Formula & Space group & System & Theory & Remark & Result & experimental value \\
\hline
rutile-type palladium difluoride(100) surface & - & 7.2 Å thin film & PBEsol & - & work function 6.6 eV & - \\
Ti2Rh5Cu2Al5 & P4mm & - & PBEsol & - & net moment 0.0 μB per atom & - \\
W2Mo5(001) surface & C2/m & 15.5 Å thin film & PBEsol & - & density of states within about 0.2 eV of the Fermi level 0.734 states/eV per atom & - \\
Ta3AlC2 & P63/mmc & Zn substituting for Al, 25% Zn & vdW-DF2 & - & density of states within about 0.4 eV of the Fermi level 0.289 states/eV per atom & - \\
SnGeSi4 & Imm2 & - & HSE06@PBE & - & theoretical band gap 0.9 eV & - \\
Zr2S2SeTe & - & 2D sheet & PBE & - & ionization potential 5.0 eV & - \\
BaCuP(11-20) surface & P63/mmc & 8.5 Å thin film & PBE & - & ionization potential 2.9 eV & - \\
CoNiSi4(101) surface & P4/mmm & 6.2 Å thin film & PBEsol & - & mean distance to the nearest neighbour 2.275 Å; distance between the film's outermost nuclei 4.447 Å; shortest distance between two atoms 2.253 Å & - \\
SrCaH4 & Pmc21 & - & HSE06+D3(BJ) & - & theoretical smallest direct gap 4.910 eV & - \\
ScSbSe2Te & R3m & - & PET-OMat-S+D3(BJ) (machine-learned potential) & - & elastic constant C44 33.12 GPa; Poisson's ratio (Hill average) 0.237 & - \\
LaMn2Ir2As12 & C2/m & - & r2SCAN & - & density of states within about 0.4 eV of the Fermi level 0.231 states/eV per atom; spin polarisation near the Fermi level -88.07 %; largest spin moment on one atom 1.098 μB & - \\
PbTe & Fm-3m & (110) surface, 18.1 Å film & PBE & - & electron affinity 4.0 eV & PbTe (cubic, Fm-3m): electron affinity = 4.6 eV (298 K) \\
BiSbSe2Te & C2/m & 2D sheet, 1L & PBE+D3(BJ) & - & mean electron mass 0.10 electron masses & - \\
BaCaGa4O8 & Imm2 & neutral H interstitial, 28-atom cell, from the pure elements & rSCAN & doubtful: it includes the strain energy of another functional's geometry & defect formation energy 2.1 eV & - \\
silicon dioxide & P1 & - & LDA & - & theoretical widest gap near the Fermi level 6.722 eV; theoretical gap between filled and empty levels 6.722 eV & SiO2 (phase not stated): band gap = 9.1 eV (298 K) \\
Sn5ZnO6 & Pm & 2D sheet, 2 monolayers & r²SCAN+D3(BJ) & doubtful & ionization potential 4.4 eV & - \\